Calculated properties

We ran r2SCAN+U on WOF3 (#19) and found that its RMS atomic displacement (F, a axis, 298 K) is 0.122 angstrom, its rms displacement of F along the b axis at 298 K is 0.120 angstrom and its rms displacement of F along c at 298 K is 0.118 angstrom. We ran r2SCAN+rVV10 on CdInSbSe (#160) and found that its rms displacement of Se along c at 298 K is 0.130 angstrom and its r.m.s. amplitude of thermal vibration of Se transverse to the c-axis at T = 298 K is 0.128 angstrom. We ran r2SCAN+rVV10 on Mg2CdZn2Se5 (#44) and found that its RMS atomic displacement (Mg, a axis, 298 K) is 0.122 angstrom, its rms displacement of Mg along the b axis at 298 K is 0.123 angstrom, its rms displacement of Mg along c at 298 K is 0.124 angstrom, its RMS atomic displacement (Cd, a axis, 298 K) is 0.136 angstrom, its rms displacement of Cd along the b axis at 298 K is 0.135 angstrom and its rms displacement of Cd along c at 298 K is 0.132 angstrom. When CdZn2Te3 (#9) is calculated with r2SCAN+rVV10, the RMS atomic displacement (Cd, a axis, 298 K) is 0.138 angstrom, the rms displacement of Cd along the b axis at 298 K is 0.138 angstrom, the rms displacement of Cd along c at 298 K is 0.142 angstrom, the RMS atomic displacement (Zn, a axis, 298 K) is 0.129 angstrom, the rms displacement of Zn along the b axis at 298 K is 0.128 angstrom and the rms displacement of Zn along c at 298 K is 0.128 angstrom. We ran r2SCAN+rVV10 on ZnInGaSe3S (P1) and found that its RMS atomic displacement (Ga, a axis, 298 K) is 0.113 angstrom, its rms displacement of Ga along the b axis at 298 K is 0.112 angstrom, its rms displacement of Ga along c at 298 K is 0.102 angstrom, its RMS atomic displacement (Se, a axis, 298 K) is 0.106 angstrom, its rms displacement of Se along the b axis at 298 K is 0.105 angstrom and its rms displacement of Se along c at 298 K is 0.105 angstrom. We ran r2SCAN on Ag2SeS3 (#9) and found that its RMS atomic displacement (Ag, a axis, 298 K) is 0.187 angstrom, its rms displacement of Ag along the b axis at 298 K is 0.194 angstrom, its rms displacement of Ag along c at 298 K is 0.189 angstrom, its RMS atomic displacement (Se, a axis, 298 K) is 0.130 angstrom, its rms displacement of Se along the b axis at 298 K is 0.120 angstrom and its rms displacement of Se along c at 298 K is 0.123 angstrom. We ran r2SCAN+rVV10 on MgAl2TeSe3 (#1) and found that its RMS atomic displacement (Te, a axis, 298 K) is 0.108 angstrom, its rms displacement of Te along the b axis at 298 K is 0.108 angstrom, its rms displacement of Te along c at 298 K is 0.118 angstrom, its RMS atomic displacement (Se, a axis, 298 K) is 0.110 angstrom, its rms displacement of Se along the b axis at 298 K is 0.110 angstrom and its rms displacement of Se along c at 298 K is 0.104 angstrom. When Cu2CdSnTe2Se2 (#42) is calculated with r2SCAN+rVV10, the RMS atomic displacement (Sn, a axis, 298 K) is 0.113 angstrom, the rms displacement of Sn along the b axis at 298 K is 0.110 angstrom, the rms displacement of Sn along c at 298 K is 0.104 angstrom, the RMS atomic displacement (Te, a axis, 298 K) is 0.121 angstrom, the rms displacement of Te along the b axis at 298 K is 0.112 angstrom and the rms displacement of Te along c at 298 K is 0.111 angstrom. When HgCd2SeS2 (#36) is calculated with r2SCAN+rVV10, the RMS atomic displacement (Hg, a axis, 298 K) is 0.169 angstrom, the rms displacement of Hg along the b axis at 298 K is 0.191 angstrom, the rms displacement of Hg along c at 298 K is 0.196 angstrom, the RMS atomic displacement (Cd, a axis, 298 K) is 0.149 angstrom, the rms displacement of Cd along the b axis at 298 K is 0.143 angstrom and the rms displacement of Cd along c at 298 K is 0.146 angstrom. We ran r2SCAN+rVV10 on Ag2HgGeTe3Se (#8) and found that its rms displacement of Ge along c at 298 K is 0.120 angstrom and its rms displacement of Te along c at 298 K is 0.147 angstrom. When MgMnP2O7 (#5) is calculated with r2SCAN+U, the RMS atomic displacement (Mg, a axis, 298 K) is 0.081 angstrom, the rms displacement of Mg along the b axis at 298 K is 0.072 angstrom, the rms displacement of Mg along c at 298 K is 0.080 angstrom, the RMS atomic displacement (Mn, a axis, 298 K) is 0.111 angstrom, the rms displacement of Mn along the b axis at 298 K is 0.072 angstrom and the rms displacement of Mn along c at 298 K is 0.117 angstrom. When B3AsO6 (#5) is calculated with r2SCAN, the RMS atomic displacement (O, a axis, 298 K) is 0.098 angstrom, the rms displacement of O along the b axis at 298 K is 0.126 angstrom and the rms displacement of O along c at 298 K is 0.083 angstrom. When FeSn2F6 (#2) is calculated with r2SCAN+U+rVV10, the RMS atomic displacement (Fe, a axis, 298 K) is 0.159 angstrom, the rms displacement of Fe along the b axis at 298 K is 0.093 angstrom, the rms displacement of Fe along c at 298 K is 0.095 angstrom, the RMS atomic displacement (Sn, a axis, 298 K) is 0.127 angstrom, the rms displacement of Sn along the b axis at 298 K is 0.121 angstrom and the rms displacement of Sn along c at 298 K is 0.121 angstrom. We ran r2SCAN+rVV10 on MnMoSe4 (#187) and found that its rms displacement of Mn along c at 298 K is 0.098 angstrom, its r.m.s. amplitude of thermal vibration of Mn transverse to the c-axis at T = 298 K is 0.086 angstrom, its rms displacement of Mo along c at 298 K is 0.081 angstrom, its r.m.s. amplitude of thermal vibration of Mo transverse to the c-axis at T = 298 K is 0.067 angstrom, its rms displacement of Se along c at 298 K is 0.093 angstrom and its r.m.s. amplitude of thermal vibration of Se transverse to the c-axis at T = 298 K is 0.084 angstrom. When ZnIn2TeSe3 (#1) is calculated with r2SCAN+rVV10, the RMS atomic displacement (Zn, a axis, 298 K) is 0.124 angstrom, the rms displacement of Zn along the b axis at 298 K is 0.126 angstrom, the rms displacement of Zn along c at 298 K is 0.124 angstrom, the RMS atomic displacement (In, a axis, 298 K) is 0.122 angstrom, the rms displacement of In along the b axis at 298 K is 0.120 angstrom and the rms displacement of In along c at 298 K is 0.115 angstrom. We ran r2SCAN on KBPO4F (Cc) and found that its RMS atomic displacement (K, a axis, 298 K) is 0.135 angstrom, its rms displacement of K along the b axis at 298 K is 0.134 angstrom, its rms displacement of K along c at 298 K is 0.122 angstrom, its RMS atomic displacement (B, a axis, 298 K) is 0.083 angstrom, its rms displacement of B along the b axis at 298 K is 0.079 angstrom and its rms displacement of B along c at 298 K is 0.104 angstrom. When Zn4MnS5 (#156) is calculated with r2SCAN, the rms displacement of Zn along c at 298 K is 0.105 angstrom, the r.m.s. amplitude of thermal vibration of Zn transverse to the c-axis at T = 298 K is 0.104 angstrom, the rms displacement of Mn along c at 298 K is 0.105 angstrom, the r.m.s. amplitude of thermal vibration of Mn transverse to the c-axis at T = 298 K is 0.116 angstrom, the rms displacement of S along c at 298 K is 0.093 angstrom and the r.m.s. amplitude of thermal vibration of S transverse to the c-axis at T = 298 K is 0.097 angstrom. When SrN (strontium mononitride) (#12) is calculated with r2SCAN, the RMS atomic displacement (Sr, a axis, 298 K) is 0.092 angstrom, the rms displacement of Sr along the b axis at 298 K is 0.090 angstrom, the rms displacement of Sr along c at 298 K is 0.090 angstrom, the RMS atomic displacement (N, a axis, 298 K) is 0.105 angstrom, the rms displacement of N along the b axis at 298 K is 0.107 angstrom and the rms displacement of N along c at 298 K is 0.106 angstrom. We ran r2SCAN+rVV10 on Cu2Al2Te3S (#5) and found that its RMS atomic displacement (Te, a axis, 298 K) is 0.098 angstrom, its rms displacement of Te along the b axis at 298 K is 0.097 angstrom, its rms displacement of Te along c at 298 K is 0.095 angstrom, its RMS atomic displacement (S, a axis, 298 K) is 0.093 angstrom, its rms displacement of S along the b axis at 298 K is 0.097 angstrom and its rms displacement of S along c at 298 K is 0.099 angstrom. We ran r2SCAN+rVV10 on IO2F (iodine dioxide fluoride) (#19) and found that its RMS atomic displacement (I, a axis, 298 K) is 0.099 angstrom, its rms displacement of I along the b axis at 298 K is 0.090 angstrom, its rms displacement of I along c at 298 K is 0.085 angstrom, its RMS atomic displacement (O, a axis, 298 K) is 0.118 angstrom, its rms displacement of O along the b axis at 298 K is 0.116 angstrom and its rms displacement of O along c at 298 K is 0.113 angstrom. We ran r2SCAN on CaGa2Sb2O7 (#155) and found that its rms displacement of O along c at 298 K is 0.132 angstrom and its r.m.s. amplitude of thermal vibration of O transverse to the c-axis at T = 298 K is 0.135 angstrom. We ran r2SCAN on Cu3AsSe2S2 (#42) and found that its RMS atomic displacement (Cu, a axis, 298 K) is 0.127 angstrom, its rms displacement of Cu along the b axis at 298 K is 0.122 angstrom, its rms displacement of Cu along c at 298 K is 0.124 angstrom, its RMS atomic displacement (As, a axis, 298 K) is 0.091 angstrom, its rms displacement of As along the b axis at 298 K is 0.088 angstrom and its rms displacement of As along c at 298 K is 0.088 angstrom. We ran r2SCAN+rVV10 on NaLiPb2Br6 (#146) and found that its rms displacement of Na along c at 298 K is 0.176 angstrom, its r.m.s. amplitude of thermal vibration of Na transverse to the c-axis at T = 298 K is 0.174 angstrom, its rms displacement of Li along c at 298 K is 0.214 angstrom, its r.m.s. amplitude of thermal vibration of Li transverse to the c-axis at T = 298 K is 0.210 angstrom, its rms displacement of Pb along c at 298 K is 0.170 angstrom and its r.m.s. amplitude of thermal vibration of Pb transverse to the c-axis at T = 298 K is 0.166 angstrom. When Ni3TeO8 (#3) is calculated with r2SCAN+U, the RMS atomic displacement (Ni, a axis, 298 K) is 0.061 angstrom, the rms displacement of Ni along the b axis at 298 K is 0.058 angstrom, the rms displacement of Ni along c at 298 K is 0.055 angstrom, the RMS atomic displacement (Te, a axis, 298 K) is 0.053 angstrom, the rms displacement of Te along the b axis at 298 K is 0.051 angstrom and the rms displacement of Te along c at 298 K is 0.049 angstrom. When MnAl2Se2S2 (#5) is calculated with r2SCAN, the RMS atomic displacement (Mn, a axis, 298 K) is 0.107 angstrom, the rms displacement of Mn along the b axis at 298 K is 0.128 angstrom, the rms displacement of Mn along c at 298 K is 0.113 angstrom, the RMS atomic displacement (Al, a axis, 298 K) is 0.100 angstrom, the rms displacement of Al along the b axis at 298 K is 0.098 angstrom and the rms displacement of Al along c at 298 K is 0.102 angstrom. When Cu2InAlSe2S2 (#1) is calculated with r2SCAN, the RMS atomic displacement (Al, a axis, 298 K) is 0.097 angstrom, the rms displacement of Al along the b axis at 298 K is 0.097 angstrom, the rms displacement of Al along c at 298 K is 0.095 angstrom, the RMS atomic displacement (Se, a axis, 298 K) is 0.096 angstrom, the rms displacement of Se along the b axis at 298 K is 0.096 angstrom and the rms displacement of Se along c at 298 K is 0.099 angstrom. When CaBr2·6H2O (#150) is calculated with r2SCAN+rVV10, the rms displacement of Br along c at 298 K is 0.147 angstrom and the r.m.s. amplitude of thermal vibration of Br transverse to the c-axis at T = 298 K is 0.142 angstrom. When Ag2CdSiSeS3 (#8) is calculated with r2SCAN, the RMS atomic displacement (Ag, a axis, 298 K) is 0.197 angstrom, the rms displacement of Ag along the b axis at 298 K is 0.228 angstrom, the rms displacement of Ag along c at 298 K is 0.176 angstrom, the RMS atomic displacement (Cd, a axis, 298 K) is 0.138 angstrom, the rms displacement of Cd along the b axis at 298 K is 0.137 angstrom and the rms displacement of Cd along c at 298 K is 0.153 angstrom. We ran r2SCAN+rVV10 on Cu2InGaTe2Se2 (C2) and found that its RMS atomic displacement (Cu, a axis, 298 K) is 0.139 angstrom, its rms displacement of Cu along the b axis at 298 K is 0.129 angstrom, its rms displacement of Cu along c at 298 K is 0.133 angstrom, its RMS atomic displacement (In, a axis, 298 K) is 0.112 angstrom, its rms displacement of In along the b axis at 298 K is 0.113 angstrom and its rms displacement of In along c at 298 K is 0.115 angstrom. When Pr3AsS5Cl2 (#9) is calculated with r2SCAN, the RMS atomic displacement (S, a axis, 298 K) is 0.097 angstrom, the rms displacement of S along the b axis at 298 K is 0.100 angstrom, the rms displacement of S along c at 298 K is 0.100 angstrom, the RMS atomic displacement (Cl, a axis, 298 K) is 0.153 angstrom, the rms displacement of Cl along the b axis at 298 K is 0.127 angstrom and the rms displacement of Cl along c at 298 K is 0.125 angstrom. We ran r2SCAN on LaRhSbO6 (#149) and found that its rms displacement of O along c at 298 K is 0.091 angstrom and its r.m.s. amplitude of thermal vibration of O transverse to the c-axis at T = 298 K is 0.086 angstrom. We ran r2SCAN on BaGeIrO6 (P312) and found that its rms displacement of Ba along c at 298 K is 0.077 angstrom, its r.m.s. amplitude of thermal vibration of Ba transverse to the c-axis at T = 298 K is 0.103 angstrom, its rms displacement of Ge along c at 298 K is 0.083 angstrom, its r.m.s. amplitude of thermal vibration of Ge transverse to the c-axis at T = 298 K is 0.066 angstrom, its rms displacement of Ir along c at 298 K is 0.079 angstrom and its r.m.s. amplitude of thermal vibration of Ir transverse to the c-axis at T = 298 K is 0.061 angstrom.